Computed values

* ordered GeS0.25Se0.75 [#11], sheet, 2 layers: rVV10 E_vac − E_VBM 4.88 eV
* In4GaP4As [Imm2], (010) surface, 8.2 Å film: AM05 E_vac − E_VBM 4.98 eV
* (100)-oriented Ba2MgAsSb surface [#36], 9.5 Å film: BLYP E_vac − E_VBM 2.75 eV
* (001)-oriented calcium metavanadate surface [#15], 8.3 Å film: HSE06 E_vac − E_VBM 7.92 eV
* (11-20)-oriented ordered In0.5Al0.5P0.5Sb0.5 surface [#160], 8.4 Å film: r²SCAN E_vac − E_VBM 5.12 eV
* (100)-oriented Ga2BAs3 surface [#119], 7.5 Å film: LDA E_vac − E_VBM 4.80 eV
* Fr4OCl2 [I4/mmm], (100) surface, 5.8 Å film: PBEsol E_vac − E_VBM 2.33 eV
* (110)-oriented ordered Mg0.5Zn0.5S surface [#31], 10.1 Å film: v2-sregTM E_vac − E_VBM 6.29 eV
* (11-20)-oriented RuTlF6 surface [#166], 11.6 Å film: SCAN+rVV10 E_vac − E_VBM 8.45 eV
* GaAl2P3 [Cmc21], (110) surface, 7.6 Å film: PBEsol E_vac − E_VBM 5.75 eV
* (100)-oriented SrSnS2 surface [#31], 10.4 Å film: HSE06 E_vac − E_VBM 4.07 eV
* germanium monosulfide, In_Ge in a sheet, 1 in 16: r²SCAN (remark: doubtful) E_vac − E_VBM 6.25 eV
* (100)-oriented Cd3STe2 surface [#44], 11.1 Å film: HSE06 E_vac − E_VBM 5.97 eV
* (100)-oriented BaHAt surface [#129], 9.4 Å film: HSE06 E_vac − E_VBM 5.11 eV
* (001)-oriented ordered Ga0.5Al0.5Cl2 surface [#14], 14.1 Å film: HSE12 E_vac − E_VBM 7.85 eV
* (010)-oriented β-SrHN surface, 5.8 Å film: HSE06 E_vac − E_VBM 3.16 eV
* InAlS3 [#36], sheet, 1 layer: r2SCAN+D3(BJ) E_vac − E_VBM 7.23 eV
* Cr2AgS4 [C2/m], (001) surface, 10.5 Å film: HSE06 E_vac − E_VBM 5.38 eV
* (001)-oriented strontium orthosilicate surface [#70], 16.1 Å film: PBEsol E_vac − E_VBM 5.84 eV
* Ca3SnSe4, (110) film, about 12 Å thick ({100} on the underlying cubic axes), with Zn for the outermost Ca: HISS (remark: doubtful: the k-points may have missed a band edge, or a crossing of bands) E_vac − E_VBM 5.68 eV
* ordered Hf0.6Ti0.4S2 [#12], sheet, 1 layer: HISS E_vac − E_VBM 7.16 eV
* (100)-oriented B2NP surface [#31], 12.9 Å film: MS0 E_vac − E_VBM 5.24 eV
* Ti2TeSe6 [C2/m], sheet, 3 layers: rVV10 E_vac − E_VBM 5.48 eV
* (001)-oriented LaBrI2 surface [#11], 15.0 Å film: WC E_vac − E_VBM 6.60 eV
* (010)-oriented ordered Mg0.25Cd0.5Zn0.25O surface [#12], 7.9 Å film: HISS E_vac − E_VBM 5.68 eV
* (010)-oriented wolframite-type scandium niobate surface [#13], 5.7 Å film: mBEEF E_vac − E_VBM 8.27 eV
* Ca5MnP4 [Cm], (010) surface, 4.0 Å film: HSE06 (remark: not the ground state) E_vac − E_VBM 3.71 eV
* (100)-oriented ordered Mg0.4Cd0.6Te surface [#44], 6.9 Å film: r²SCAN E_vac − E_VBM 5.71 eV
* (100)-oriented magnesium acetylide surface [#136], 11.8 Å film: r2SCAN+rVV10 E_vac − E_VBM 6.47 eV
* (110)-oriented ordered PbS0.25Se0.5Te0.25 surface [#123], 15.4 Å film: HSE06 E_vac − E_VBM 4.51 eV
* TeAsCl [#156], sheet, 2 layers: HISS (remark: doubtful) E_vac − E_VBM 4.09 eV
* Ge2ZrF8 [#12], sheet, 2 layers: HISS E_vac − E_VBM 8.25 eV